antiperovskite AlCTi$_3$ | PBEsol | lattice parameter a 4.141 Å | density 4.269 g/cm3 | nearest-neighbor distance averaged over all atoms 2.242 Å; vs experiment: a = 4.16 Å (perovskite)
Ge$_6$SSe$_2$Te$_3$ (C2/m), at 6 GPa | vdW-DF-cx (remark: doubtful: the gap is so narrow that the bands may be crossed or inverted) | calculated E$_g$^dir 0.032 eV
NiCdO4 (Amm2), at 5 GPa | PBE+D3(BJ) | longest O–X distance (X = first-shell neighbor) 2.492 Å | ΔV/V$_0$ -3.368 %
lanthanum iron aluminum oxide (LaFeAl$_2$O$_6$) (I-42m) | PBEsol (remark: not the ground state) | calculated band gap E$_g$ 0.58 eV
CO$_8$Si$_3$ (Cmmm) | revPBE+D3(BJ) | electron band mass 0.53 m_0
NaH4N3C3O4 (P-1), +2% uniaxial strain along [001] | PBE+D3(BJ) (remark: doubtful) | m$_h$* (harmonic average over directions) 6.575 m_0
ordered LiTa$_{0.5}$Nb$_{0.5}$O$_3$ (R3), +0.8% biaxial strain in the (0001) plane | PBEsol (remark: doubtful) | electron band mass 1.20 m_0
Dy-Zn-Tl compound DyZnTl (P6$_3$/mmc) | r²SCAN+D3(BJ)-ATM | average volume per atom 22.8 Å³/atom
ordered In$_{0.25}$Ga$_{0.75}$Te (P3m1), on the lattice of InGa3Se4 | SevenNet-0+D3(BJ) (machine-learned potential) (remark: without LO-TO splitting) | highest-frequency Γ mode without LO–TO splitting 335 cm-1
Li3VO4 (Pnma), +3% uniaxial strain along [001] | r²SCAN | E$_{strain}$ 1.929 meV per atom | tension-positive uniaxial stress 2.137 GPa
lead tin titanium oxide (Pb$_3$Sn$_2$TiO$_9$) (Pm), +1.6% biaxial strain in the (001) plane | PBEsol | electron band mass 0.48 m_0
titanium tungsten oxide (TiWO$_5$) (Amm2), +1.5% uniaxial strain along [001] | PBE | lattice parameter a 3.778 Å | unit cell dimension b 3.790 Å | c 13.04 Å | density 5.546 g/cm3 | nearest-neighbor distance averaged over all atoms 1.888 Å | shortest bond length from O to its first coordination sphere 1.809 Å
Mn-Pd compound Mn$_3$Pd (Pmm2) | LDA | ΔH$_f$ 0.09 eV per atom
Pb2ZrHfO6 (P4/mmm) | PBE | average volume per atom 14.6 Å³/atom
C$_2$SiTi (P3m1), +1% biaxial strain in the (0001) plane | r²SCAN | calculated E$_g$^dir 1.448 eV
C$_5$Ge$_2$Si$_4$Sn$_3$ (Cm), at 4.5 GPa | PBE | D(E) averaged from about 0.4 eV below to about 0.4 eV above E$_F$ 0.172 states/eV per atom